Calculated properties

HfNb3CN3 in Pm-3m by HSE03 -> calculated band-gap energy 0.00 eV
CHf$_{2}$Sb in #166 by r²SCAN -> phonon contribution to the basal-plane electrical resistivity at 300 K 24.88 μΩ cm, phonon-limited resistivity along the c axis at 300 K 96.08 μΩ cm, electron-phonon interaction constant lambda 0.708, electron mean free path at 300 K 4.020 nm
Ca$_{2}$Cu$_{3}$Si in #166 by PET-MAD-S 1.6 (machine-learned potential) -> Hill-averaged shear modulus G$_{H}$ 36.81 GPa, E$_{VRH}$ 94.46 GPa, stiffness matrix element C11 132.4 GPa, stiffness matrix element C12 42.06 GPa, stiffness matrix element C13 45.62 GPa, stiffness matrix element C33 121.8 GPa
O$_{2}$PtRb$_{2}$ in #71 by optB86b-vdW -> reciprocal of the direction-averaged inverse hole effective mass 1.515 m_e
AsGa$_{3}$Sb$_{2}$ in #156, at 8 GPa by HSE -> calculated smallest direct gap 0.351 eV
Au2MgZn in P4/mmm, on the lattice of Au2AgZn by MACE-MPA-0 (machine-learned potential) -> lowest optical-branch frequency at the BZ center (negative for an imaginary mode) 50.48 1/cm
Sr2Sb2O7 in Imma, -0.8% biaxial strain in the (001) plane by GGA-PBEsol -> calculated smallest direct gap 2.017 eV
Hf$_{3}$O$_{8}$W in #187 by rSCAN -> calculated band-gap energy 0.00 eV